First-principles data

amorphous InGaZnO4 (cooled at 270 K/ps), interstitial H (charge +1) by r²SCAN (remark: not checked against measurements; a learned potential made the glass; with the core hole its sign may differ; some sites include a lasting rearrangement of the glass) -> 1σ of ΔEB(O 1s, initial state) over 36 sites, each averaged over O within 4 Å of the defect except hydroxyl O, referenced to those atoms without the defect 0.07 eV
reaction [Zr(H3SiO4)2(OH)2(H2O)3](aq) ⇌ [Zr(H3SiO4)2(OH)3(H2O)]⁻(aq) + H2O + H⁺(aq), ligand, in any protonation state: silicate by ωB97M-V/SMD//B3LYP-D4 with 12 explicit outer waters (remark: this method missed its lab check; the method's mean absolute error on like measurements is 1.6 log units) -> dissociation constant (pKa, 25 °C) 7.3, ΔrG° at 25 °C 41.9 kJ mol⁻¹
otherwise clean Ge(111)-(2×2) with adatoms, reaction F* + H* → HF(g) (recombinative desorption) at an adatom and the nearest rest atom (Ge-F and Ge-H), 1.66 nm² surface cell by HSE06-D3(BJ)//r2SCAN+rVV10 (remark: not checked against measurements) -> reaction energy ΔEr to the isolated products 1.12 eV, pre-desorption reaction energy (to adsorbed products) 0.80 eV, ΔE_des of the gaseous product 0.32 eV
a single Ag adatom at a B step (with a triangular microfacet) of Pd(111) by transition-state theory on r2SCAN+rVV10 with PBEsol's prefactor (remark: this method missed its lab check on barriers; the slab's magnetism may be an artefact) -> jump rate per path over the step edge to the lower terrace at 25 °C 1000 s⁻¹, jump rate per path over the step edge to the lower terrace at 100 °C 71000 s⁻¹, jump rate per path over the step edge to the lower terrace at 250 °C 8.9e+06 s⁻¹, jump rate per path over the step edge to the lower terrace at 400 °C 1.3e+08 s⁻¹
amorphous oxide of Ga and Zn in the atomic ratio 1:2, Zn atom (with a share of the trapped electrons; neighbours O at 2.02, 2.07 and 2.17 Å; nearest metal Zn at 2.40 Å; 3.74 Å from the defect) at interstitial H (charge -1; as a hydroxyl; nearest metals Ga at 2.4 Å, Ga at 2.5 Å, Zn at 2.8 Å, Ga at 2.8 Å and Zn at 3.3 Å) by r²SCAN (remark: such values missed their lab check; a learned potential made the glass; it may ionize in a larger cell; metals trap two of the electrons, and in HSE06 such forms are almost never as stable as charge +1; includes a lasting rearrangement of the glass; the sign means little, as η is near 1) -> ⁶⁷Zn NQCC (C_Q) 16.8 MHz, quadrupolar asymmetry parameter ηQ 0.89
reaction HI* → H* + I* on Ru(0001) precovered with 1.9 (EtCp) per nm², surface cell area 1.59 nm² by rev-vdW-DF2 (remark: this method missed its lab check on clean surfaces' barriers; the clean surface's value is doubtful; the clean surface's cell may differ in width) -> coverage-induced shift of the transition-state energy from its clean-surface value, both relative to the gas phase 0.23 eV
gas-phase ligand metathesis Ir(hfac)(CO)2 + Al(CH3)3 → Ir(CH3)(CO)2 + Al(hfac)(CH3)2, hfac: hexafluoroacetylacetonate by transition-state theory with Eckart tunneling on ωB97M-V//ωB97X-D3(BJ) (remark: not checked against measurements; overstated, as the saddle lies below the reactants; the pair may be trapped as a complex) -> log10 P_rxn (per collision, T = 100 °C, high-pressure limit) -7.5, log10 P_rxn (per collision, T = 200 °C, high-pressure limit) -7.3, log10 P_rxn (per collision, T = 300 °C, high-pressure limit) -7.1, log10 P_rxn (per collision, T = 400 °C, high-pressure limit) -6.9
amorphous oxide of In and Zn in the atomic ratio 2:1, O atom (neighbours Zn at 2.05 Å (which has 4 O), In at 2.06 Å (4 O), In at 2.16 Å (6 O), In at 2.24 Å (5 O)), defect-free, melt-quenched sample 1, broadened by 1 eV, energy scale aligned to the experimental peak of ZnO by LAK with a full core hole on r2SCAN geometries (remark: not checked against measurements; a learned potential made the glass) -> O K-edge XAS peak cross-section (1st of 4 peaks) 0.66 Mb, O K-edge XAS intensity at the top of peak 2 of 4 (as a cross section) 0.86 Mb, σ_peak (O K-edge XAS, peak 3 of 4) 0.85 Mb, O K-edge XAS intensity at the top of peak 4 of 4 (as a cross section) 0.39 Mb